{"formula": "bare Ru(0001) as against amorphous SiO2 with 4.1 × 10¹⁴ OH/cm²", "case": "initial uptake of tricarbonyl(trimethylenemethane)ruthenium after the inhibitor pentanenitrile (100 Pa; a full layer wherever it stays), precursor at 10 Pa", "xc": "transition-state theory on r2SCAN+rVV10 (no better than guessing on published processes)", "remark": "this method missed its lab check on sticking probabilities; first steps on ideal surfaces, not a film's selectivity; one patch of a glass that a learned potential made; the reference surface relaxed to a lower form; the slab has a lower form; this approach missed its lab check on selectivity; uptake on Ru(0001) is rough", "log10 of the relative uptake rate on Ru(0001) versus SiO2 at 150 °C": 1.1}